Computed values

- TiP-type HfP, neutral Hf monovacancy, 32-atom simulation cell: DFT-PBEsol density of states within about 0.4 eV of the Fermi level 0.324 states/eV per atom
- NiAlCu12Ti2 (space group Fmm2): DFT (LDA) density of states within about 0.4 eV of the Fermi level 0.590 states/eV per atom
- MoTaS2Se2 (space group P3m1), neutral S-on-Se antisite defect (next to 3 Ta), 24-atom simulation cell: vdW-DF-cx density of states within about 0.4 eV of the Fermi level 0.354 states/eV per atom
- Pd6ZnPb (space group P4/mmm), Cd substituting for Pb, 1 in 4: DFT-PBEsol density of states within about 0.4 eV of the Fermi level 0.826 states/eV per atom
- TaSi3C4 (space group P3m1), neutral C-on-Si antisite defect (site 1 of 3), 32-atom simulation cell: DFT-PBE density of states within about 0.4 eV of the Fermi level 0.226 states/eV per atom
- Hf2SSe2Te (space group P3m1), I substituting for Te, 1 in 4: r²SCAN+D3(BJ) (remark: doubtful) density of states within about 0.4 eV of the Fermi level 0.194 states/eV per atom
- SrAu2 (space group P6/mmm): DFT-PBE density of states within about 0.4 eV of the Fermi level 0.329 states/eV per atom
- Ta4ZrC5 (space group R-3m), Mo dopant on a Zr site, 1 out of 4: DFT (r2SCAN) (remark: doubtful) density of states within about 0.4 eV of the Fermi level 0.287 states/eV per atom
- PtGeSb2Te5 (space group P3m1), Sn dopant on a Sb site (site 1 of 2), x_Sn = 25%: DFT (LDA) density of states within about 0.4 eV of the Fermi level 0.461 states/eV per atom
- NbHfCN (space group R3m), neutral Nb monovacancy, 28-atom simulation cell: DFT-PBE density of states within about 0.4 eV of the Fermi level 0.252 states/eV per atom
- Ta4HfC5 (space group R-3m), N dopant on a C site (site 1 of 3), x_N = 20%: optB86b-vdW density of states within about 0.4 eV of the Fermi level 0.285 states/eV per atom
- Cd5Pt5Sr2 (space group Amm2): DFT (r2SCAN) density of states within about 0.4 eV of the Fermi level 0.390 states/eV per atom
- AlB2-type HfB2 (space group P6/mmm): optB86b-vdW density of states within about 0.4 eV of the Fermi level 0.099 states/eV per atom
- Zr3TiHfN5 (space group Imm2): revPBE density of states within about 0.4 eV of the Fermi level 0.371 states/eV per atom, energy of mixing from Hf2Zr3N5 and Ti2Zr3N5 in the Immm structure 1.799 meV/atom
- Ti3Nb2N5 (space group C2/m), S substituting for N (site 3 of 3), 1 in 15: vdW-DF-cx density of states within about 0.4 eV of the Fermi level 0.434 states/eV per atom
- RuCu2Al6 (space group P-3m1), Pd substituting for Ru, 1 in 4: WC density of states within about 0.4 eV of the Fermi level 0.359 states/eV per atom